Simulation summary

crystal; system; functional; remark; reaction energy of filling the O vacancy (negative if favourable) (from ½N2, charge 0 when empty and -1 when filled, Fermi level at the conduction band minimum) [eV]; reaction energy of filling the O vacancy (negative if favourable) (from ½N2, charge +2 when empty and -1 when filled, Fermi level at the conduction band minimum) [eV]
nitrogen-on-oxygen substitutional defect in InGaZnO₄ (amorphous, 270 K/ps cooling); O site with Ga–O = 1.84 Å, Zn–O = 2.05, 2.18 Å and In–O = 2.14 Å before defect formation; r²SCAN; "a learned potential made the glass; not checked against measurements, and a related check on crystals missed; one site in one model"; -0.12; -0.85